| crystal | space group | functional | remark | wavenumber of the lowest-lying optical phonon at the Brillouin zone centre (negative if imaginary) [cm⁻¹] |
|---|---|---|---|---|
| Zn<sub>2</sub>HgCd<sub>2</sub>S<sub>5</sub> | R3m, no. 160 | MACE-MPA-0 (machine-learned potential) | - | 22.43 |
| PdPtGeSi | Pmc2<sub>1</sub>, no. 26 | PET-OMAD-S (machine-learned potential) | - | 43.12 |
| AgBP<sub>2</sub>S<sub>6</sub> | C2, no. 5 | rVV10 | - | 47.71 |
| AlGa<sub>2</sub>AsSb<sub>2</sub> | P3m1, no. 156 | PET-OMat-S (machine-learned potential) | - | 41.32 |
| Zn5SSe4 | I-4m2 | PBEsol | - | -52.50 |
| Ti<sub>5</sub>ZrN<sub>6</sub> | C2/m, no. 12 | PBEsol | - | 165.9 |
| TiNi3Al2 | P-3m1 | PET-OMat-S (machine-learned potential) | - | 97.20 |
| Bi<sub>3</sub>Se<sub>2</sub>S | P-3m1, no. 164 | MACE-MPA-0 (machine-learned potential) | - | 30.65 |
| Hf2SnS6 | C2/m | PET-OMAD-S+D3(BJ) (machine-learned potential) | - | 53.79 |
| Sn<sub>2</sub>Si<sub>3</sub>C<sub>2</sub>Ge<sub>3</sub> | R3m, no. 160 | PBEsol | - | 33.62 |
| AgIrLa<sub>2</sub>Sb<sub>2</sub> | R3m, no. 160 | MACE-MPA-0 (machine-learned potential) | - | 43.87 |
| Zn<sub>5</sub>Se<sub>3</sub>Te<sub>2</sub> | Imm2, no. 44 | PET-MAD-S 1.6 (machine-learned potential) | - | 50.15 |
| MoW<sub>2</sub>GeSi<sub>5</sub> | Cm, no. 8 | PBEsol | - | 154.9 |
| TiCoCuAl | Pmm2 | SevenNet-l3i5 (machine-learned potential) | - | 76.85 |
| Al<sub>2</sub>GaIn<sub>2</sub>As<sub>5</sub> | R3m, no. 160 | MACE-MPA-0 (machine-learned potential) | - | 33.66 |
| InGaSbBi | R3m, no. 160 | LDA | - | 30.49 |
| AgMg | R-3m, no. 166 | PBEsol | - | 121.4 |
| Ru2GeSi | Pmn21 | PBEsol | - | 122.6 |
| Pb<sub>2</sub>MoZrHf<sub>2</sub> | Immm, no. 71 | PET-MAD-S 1.6 (machine-learned potential) | doubtful: it relaxed to a cell whose proportions differ from the given one's by over 8% | 43.58 |
| Al<sub>2</sub>Ni<sub>2</sub>Co | Imm2, no. 44 | SevenNet-0 (machine-learned potential) | doubtful: it relaxed to a cell whose proportions differ from the given one's by over 8% | 135.5 |
| Ge<sub>2</sub>BiSbTe<sub>5</sub> | Cm, no. 8 | PBE | - | -53.34 |
| Hg<sub>2</sub>Cd<sub>2</sub>SeTe<sub>3</sub> | P3m1, no. 156 | PBEsol | - | 19.18 |
| Al<sub>4</sub>Mg | P-1, no. 2 | PET-OMAD-S (machine-learned potential) | doubtful | 140.9 |
| MoW<sub>2</sub>Ta<sub>2</sub> | I4mm, no. 107 | EAM (force field) | - | 94.01 |